Calculations on Y4C3 (I-43d) with r²SCAN yield a formation energy of -0.47 eV per atom.
With GGA-PBEsol, we obtain for ordered AlP0.125As0.625Sb0.25 (R3m, no. 160) (-0.5% (11-20) biaxial strain) (remark: doubtful: the gap is so narrow that the bands may be inverted) a mean electron effective mass of 0.35 electron masses.
Calculations on Al2AsBN2 (P3m1, no. 156) with r²SCAN yield a density of 3.979 g/cm³, a mean distance to the nearest neighbour of 1.827 Å, a lattice constant a of 3.201 Å, a lattice constant c of 15.78 Å and a mean distance from the N site to its first shell of neighbours of 1.856 Å.
Calculations on GaI3Na2 (C2/m, no. 12) (C2/m-type ordering) with GGA-PBEsol yield an energy relative to the Immm order of 2.828 meV/atom.
With MACE-MPA-0 (machine-learned potential), we obtain for La6SbBi5 (C2/m) (-0.75% uniaxial strain along [100]) an energy relative to the unstrained cell of 0.421 meV/atom and a uniaxial stress, positive in tension of -0.487 GPa.
Calculations on BaP3W (C2/m, no. 12) with r²SCAN yield a volume of 25.7 Å³ per atom.
Calculations on BaF6Te (C2, no. 5) with GGA-PBEsol yield a bulk modulus of 33 GPa.
Calculations on GaAl4P2As3 (I-4m2) with r2SCAN+D3(BJ) yield a hole mass (harmonic mean over directions) of 0.283 m_e.
With GGA-PBEsol, we obtain for MnRu2 (P-3m1, no. 164) (lattice fixed to that of Fe2Mn) a density of states within about 0.2 eV of the Fermi level of 1.285 states/eV per atom, a mean Fermi velocity of 3.423 10⁵ m/s, a spin polarisation near the Fermi level of 41.21 %, a largest spin moment on one atom of 1.375 μB, a magnetocrystalline anisotropy (positive for an easy axis) of -0.080 meV/atom and a magnetocrystalline anisotropy per volume (positive for an easy axis) of -1.201 MJ/m³.
With TASK, we obtain for Mg5Zr4 (I4/mmm, no. 139) (-2% (110) biaxial strain) a density of states within about 0.2 eV of the Fermi level of 0.535 states/eV per atom.
Calculations on C14H12O8S4 (P-1, no. 2) (+1% uniaxial deformation along [001]) with DFT-LDA yield a calculated smallest direct gap of 0.706 eV.
With r²SCAN, we obtain for Cl6CrCs2Pb (Fm-3m, no. 225) (in the ferromagnetic phase) a net magnetic moment of 0.40 μB per atom.